Calculated properties

r²SCAN run on RuSn3Pb5 (Amm2) finished: mean nearest-neighbor distance d_NN(Pb) = 2.936 Å
GGA-PBEsol run on GdCoPb2Si (Fmm2, No. 42) finished: mean nearest-neighbor distance d_NN(Pb) = 2.555 Å
GGA-PBEsol run on Gd2Co2Pb5Si (Amm2) finished: mean nearest-neighbor distance d_NN(Pb) = 2.493 Å
GGA-PBEsol run on GdCoPbSi2 (Fmm2, No. 42) finished: mean nearest-neighbor distance d_NN(Pb) = 2.492 Å